Computed values

transition-state theory on HSE06-D3(BJ)//r2SCAN+rVV10 gives the etch step (*O)3SiF + HF(g) + H2O(g) → (*O)2SiF2 + *OH + H2O(g) (HF breaking the Si-O back bond, with H2O as the proton's relay; biaxially strained by +2%) on hydroxylated (101) face of α-cristobalite (SiO2) bearing 4.9 Q³ silanols per nm² (lateral cell size: 1.70 nm²) (remark: r2SCAN+rVV10 missed its lab check on barriers; a higher saddle may lie on the way; a lower path may exist) a base-10 logarithm of the first-order rate constant in s⁻¹ for reaction of the adsorbed reactant at 25 °C of -10.8, a base-10 logarithm of the first-order rate constant in s⁻¹ for reaction of the adsorbed reactant at 250 °C of -1.4 and a base-10 logarithm of the first-order rate constant in s⁻¹ for reaction of the adsorbed reactant at 600 °C of 3.5. transition-state theory on HSE06-D3(BJ)//r2SCAN+rVV10 gives the reaction NH3(g) → NH2* + H* (dissociative adsorption; NH2 goes to the B atom and H to the N atom) at two bonded surface atoms (bare B and bare N) on bare GaN(10-10) surface (1.32 nm² simulation cell) (remark: r2SCAN+rVV10 missed its lab check on barriers; a higher saddle may lie on the way; the adsorbed state is at another site) a log₁₀ of the first-order rate constant for reaction from the adsorbed state, in s⁻¹, at 700 °C of 4.5, a log₁₀ of the first-order rate constant for reaction from the adsorbed state, in s⁻¹, at 900 °C of 6.0 and a log₁₀ of the first-order rate constant for reaction from the adsorbed state, in s⁻¹, at 1100 °C of 7.1. transition-state theory on r2SCAN+rVV10 gives the reaction OH* + H2O2 → OOH* + H2O (surface group's replacement) on anatase TiO2(001) surface hydroxylated with 4.7 singly coordinated (terminal) OH per nm² (1.28 nm² simulation cell) (remark: not checked against measurements; a higher saddle may lie on the way; the products lie above the transition state) a log₁₀ of the first-order rate constant for reaction from the adsorbed state, in s⁻¹, at 400 °C of 9.3. transition-state theory on r2SCAN+rVV10 gives the reaction N2H4 → NHNH2* + H* (dissociative adsorption) on bare HfO2(-111) in the monoclinic phase (computational cell spanning 1.31 nm^2) (remark: this method missed its lab check on barriers; a higher saddle may lie on the way) a log10 of the first-order rate constant in s⁻¹ for barrier crossing from the adsorbed state at 100 °C of 3.0, a log10 of the first-order rate constant in s⁻¹ for barrier crossing from the adsorbed state at 200 °C of 5.1, a log10 of the first-order rate constant in s⁻¹ for barrier crossing from the adsorbed state at 300 °C of 6.5 and a log10 of the first-order rate constant in s⁻¹ for barrier crossing from the adsorbed state at 400 °C of 7.5. transition-state theory on rev-vdW-DF2//r2SCAN+rVV10 gives the reaction Et* + H* → C2H6 (ligand's removal by adsorbed hydrogen; following C2H6 → Et* + H*) on bare Cu(111) surface (0.88 nm² simulation cell) (remark: not checked against measurements) a log10(k/s⁻¹) at 100 °C of 5.8, a log10(k/s⁻¹) at 200 °C of 7.3, a log10(k/s⁻¹) at 300 °C of 8.3 and a log10(k/s⁻¹) at 400 °C of 9.1. transition-state theory on rev-vdW-DF2//r2SCAN+rVV10 gives the reaction O-GaMe2* + O → O-GaOMe* + Me (ligand's substitution by a radical; following O-H* + GaMe3 → O-GaMe2* + CH4; the grafted Ga is bonded to one O and one OH of the surface) on hydroxylated β-Ga2O3(010), with 5.8 terminal OH and 5.8 bridging OH per nm² (1.37 nm² cell) (remark: not checked against measurements; a lower path may exist) a log₁₀ of the first-order rate constant for reaction from the adsorbed state, in s⁻¹, at 100 °C of 8.3, a log₁₀ of the first-order rate constant for reaction from the adsorbed state, in s⁻¹, at 200 °C of 9.3, a log₁₀ of the first-order rate constant for reaction from the adsorbed state, in s⁻¹, at 300 °C of 9.9 and a log₁₀ of the first-order rate constant for reaction from the adsorbed state, in s⁻¹, at 400 °C of 10.4. transition-state theory on HSE06-D3(BJ)//r2SCAN+rVV10 with a ωB97M-V cluster correction predicts that the etch step (*N)2(*NH)SiH + HF(g) + H2O(g) → (*N)2(*NH)SiF + H2(g) + H2O(g) (HF replacing H, with H2O as the proton's relay) on β-Si3N4(0001) with a mixed termination of 6.0 NH2 nm⁻² and 6.0 NH nm⁻² (lateral cell size: 1.50 nm²) (remark: r2SCAN+rVV10 missed its lab check on barriers; a higher saddle may lie on the way) has a base-10 logarithm of the first-order rate constant in s⁻¹ for reaction of the adsorbed reactant at 25 °C of -25.1, a base-10 logarithm of the first-order rate constant in s⁻¹ for reaction of the adsorbed reactant at 250 °C of -8.8 and a base-10 logarithm of the first-order rate constant in s⁻¹ for reaction of the adsorbed reactant at 600 °C of -0.2. transition-state theory on r2SCAN+rVV10 gives the etch step *TaF + *F → TaF2(g) (the Ta is an adatom, and takes F from the terrace) on Ta(110) with a terrace F coverage of 0.8 nm⁻² (in-plane supercell area: 1.23 nm2) (remark: not checked against measurements; a higher saddle may lie on the way; the products lie above the transition state) a log10(k/s⁻¹) for barrier crossing at 25 °C of 0.1, a log10(k/s⁻¹) for barrier crossing at 250 °C of 5.3 and a log10(k/s⁻¹) for barrier crossing at 600 °C of 8.0. transition-state theory on RPBE//r2SCAN+rVV10 predicts that the reaction GeCl3* → GeCl2* + Cl* (decomposition of an adsorbed fragment; the group's Cl moves to a surface Si atom that is two bonds from its site, and its Ge atom bonds to a surface Si atom that is two bonds from its site) at the two atoms of one dimer (Si-GeCl3 and Si-Cl) on otherwise clean Si(001)-2×1 (2.36 nm² cell) (remark: r2SCAN+rVV10 missed its lab check on barriers; may be too high, as neighbouring dimers tilt alike at a saddle; the path was followed in a higher electronic state; the surface rearranged as it relaxed) has a log10(k/s⁻¹) from the start of the reaction path at 400 °C of 11.5, a log10(k/s⁻¹) from the start of the reaction path at 600 °C of 11.8, a log10(k/s⁻¹) from the start of the reaction path at 800 °C of 12.1 and a log10(k/s⁻¹) from the start of the reaction path at 1000 °C of 12.2. transition-state theory on r2SCAN+rVV10 gives the etch step (*Ge)(*GeH)(*Si)Si(OH) + HF(g) + HF(g) → (*Ge)(*Si)SiF(OH) + *GeH2 + HF(g) (HF breaking the Si-Ge dimer bond, with a second HF as the proton's relay) on Si0.5Ge0.5(100) with coadsorbed OH (on every dimer Si) and H (on every dimer Ge) in an alternating-side pattern along the row (central Si, starting bonds to O/Si/Ge/Ge = 1.66/2.36/2.40/2.46 Å, dissociation of the 2.46 Å bond, 1.22 nm² per cell) (remark: this method missed its lab check on barriers; a higher saddle may lie on the way; one random arrangement of the alloy) a base-10 logarithm of the first-order rate constant in s⁻¹ for reaction of the adsorbed reactant at 25 °C of -11.2, a base-10 logarithm of the first-order rate constant in s⁻¹ for reaction of the adsorbed reactant at 250 °C of -0.9 and a base-10 logarithm of the first-order rate constant in s⁻¹ for reaction of the adsorbed reactant at 600 °C of 4.6. transition-state theory on HSE06-D3(BJ)//r2SCAN+rVV10 gives the reaction O-SiH3* + H2O → O-SiH2(OH)* + H2 (co-reactant's ligand exchange; following O-H* + SiH3(NiPr2) → O-SiH3* + HNiPr2; the grafted Si is bonded to one O of the surface) on hydroxylated α-Al2O3(0001) slab carrying 15.3 bridging OH groups per square nanometre (computational cell spanning 1.37 nm^2) (remark: r2SCAN+rVV10 missed its lab check on barriers) a log10 of the first-order rate constant in s⁻¹ for barrier crossing from the adsorbed state at 300 °C of -2.5 and a log10 of the first-order rate constant in s⁻¹ for barrier crossing from the adsorbed state at 400 °C of -0.5. transition-state theory on HSE06-D3(BJ)//r2SCAN+rVV10 gives the etch step (*Ge)2(*GeH)GeH + HF(g) → (*Ge)2GeHF + *GeH2 (HF breaking the Ge-Ge dimer bond) on germanium (100) surface in the 2×1 reconstruction with one hydrogen atom at each end of every dimer (lateral cell size: 1.28 nm²) (remark: r2SCAN+rVV10 missed its lab check on barriers) a base-10 logarithm of the first-order rate constant in s⁻¹ for reaction of the adsorbed reactant at 25 °C of -12.3 and a base-10 logarithm of the first-order rate constant in s⁻¹ for reaction of the adsorbed reactant at 250 °C of -1.8.